{"formula": "Li2CrO4", "sg": "I-42d, No. 122", "xc": "PBE", "density [g/cm³]": 2.56, "energy above competing phases [meV/atom]": 21, "cohesive energy [eV/atom]": 4.88, "experiment": "Li2CrO4 (phenacite structure, R-3): density = 2.426 g/cm³"}
{"formula": "BrF3", "sg": "Cmc21, No. 36", "xc": "r2SCAN", "density [g/cm³]": 3.55, "energy above competing phases [meV/atom]": -27, "cohesive energy [eV/atom]": 1.91}
{"formula": "Cs3TaS4", "sg": "Cmc21, No. 36", "xc": "r2SCAN", "density [g/cm³]": 3.92, "energy above competing phases [meV/atom]": 39, "cohesive energy [eV/atom]": 4.24}
{"formula": "Rb2PtI6", "sg": "Fm-3m, No. 225", "xc": "r2SCAN+rVV10", "density [g/cm³]": 5.36, "energy above competing phases [meV/atom]": -56, "cohesive energy [eV/atom]": 2.74}